DFT results

- 4H-SiC in P63mc, Fe on Si's site, 4H polytype, charge 0, spin 2, on the hexagonal site of Si, about Cs symmetry, nucleus: C with 3 Si at 1.87 to 1.90 Å and 1 Fe at 1.98 Å, 1.98 Å from the atom with the most spin, mean of 2 alike: r2SCAN on HSE06 geometries (remark: in a test radical the isotropic part was over 25% off the all-electron value) ¹³C Fermi contact term a -2.99 MHz, ¹³C anisotropic hyperfine parameter b (A∥ = a + 2b) -2.33 MHz